Task: estimate the r2SCAN result for Th4P3N2 [C2/m].
Answer: average QTAIM charge of Th 2.16 e, average QTAIM charge of P -1.73 e and average QTAIM charge of N -1.73 e

Task: estimate the r2SCAN result for MgZrRuIr [F-43m].
Answer: ΔH_f -0.61 eV/atom

Q: What does r2SCAN give for RhPd₂Cu [R3m]?
A: The intraband plasma frequency is 6.16 eV, the rms band velocity at the Fermi level is 4.34 ×10⁵ m/s, the ρλ is 6.94 ×10⁻¹⁶ Ω m², the lowest plasma frequency ω_p is 5.42 eV, the maximum Drude plasma frequency is 6.50 eV and the figure of merit ρλ along the optimal transport axis is 6.07 ×10⁻¹⁶ Ω m².

Task: estimate the r2SCAN+rVV10 result for Tl3ZrBr6 [P21/c].
Answer: distance between the nearest zirconium and bromine atoms 2.69 Å and distance between the nearest thallium and bromine atoms 3.21 Å